Calculated properties

Within DFT-PBE, Pa3Si (Pm-3m) is found to have a ΔEf of -0.3 eV atom⁻¹. Within r2SCAN+rVV10, La4C2F5 (#71) is found to have a ΔEf of -2.8 eV atom⁻¹. Within DFT-r2SCAN, Ti4Cd5N3 (#160) is found to have a ΔEf of -1.0 eV atom⁻¹. Within DFT-r2SCAN, Rh3SbTe3 (Cm) is found to have a ΔEf of -0.4 eV atom⁻¹. LaBiGeO6 (#149) was studied in r2SCAN+rVV10, where its ΔEf equals -2.1 eV atom⁻¹. Within DFT-r2SCAN, pyrochlore Lu2Pt2O7 is found to have a ΔEf of -2.2 eV atom⁻¹. KVO2(SeO3) (P21/c) was studied in DFT-r2SCAN, where its ΔEf equals -1.9 eV atom⁻¹. LiMgPtIn (#216) was studied in r2SCAN+rVV10, where its ΔEf equals -0.7 eV atom⁻¹. Within r2SCAN+rVV10, TlCuWSe4 (#82) is found to have a ΔEf of -0.4 eV atom⁻¹. Within DFT-r2SCAN, BaOs2AsP (P4/mmm) is found to have a ΔEf of -0.6 eV atom⁻¹. Rh2Pt3Ga (C2/m) was studied in DFT-r2SCAN, where its ΔEf equals -0.2 eV atom⁻¹. Pt2NiAl (#123) was studied in DFT-r2SCAN, where its ΔEf equals -0.7 eV atom⁻¹. RhSbTe (#198) was studied in DFT-r2SCAN, where its ΔEf equals -0.6 eV atom⁻¹. Within DFT-r2SCAN, β-DyAl3 (R-3m) is found to have a ΔEf of -0.5 eV atom⁻¹. VRuSb (#107) was studied in r2SCAN+rVV10, where its ΔEf equals -0.1 eV atom⁻¹. Within r2SCAN+rVV10, Ac3SbSe3 (#5) is found to have a ΔEf of -2.1 eV atom⁻¹. K2Si4O9 (#5) was studied in DFT-r2SCAN, where its ΔEf equals -2.8 eV atom⁻¹. In the lab, K2Si4O9 (triclinic, P-1) shows a formation enthalpy of -4315.8 kJ/mol, or -2.982 eV/atom (298 K). CaPd2In (#225) was studied in DFT-PBE, where its ΔEf equals -0.6 eV atom⁻¹. Within DFT-HSE06, Tl2GaAlO4 (#146) is found to have a ΔEf of -1.8 eV atom⁻¹. Ba2PtO (#194) was studied in DFT-r2SCAN, where its ΔEf equals -1.7 eV atom⁻¹. Within DFT-PBE, SrNiSn3 (I4mm) is found to have a ΔEf of -0.4 eV atom⁻¹. DyIrSi3 (I4mm) was studied in DFT-r2SCAN, where its ΔEf equals -0.8 eV atom⁻¹. LuAlS3 (Pnma) was studied in DFT-r2SCAN, where its ΔEf equals -1.8 eV atom⁻¹. Sr2AuO2I (#166) was studied in DFT-r2SCAN, where its ΔEf equals -2.1 eV atom⁻¹.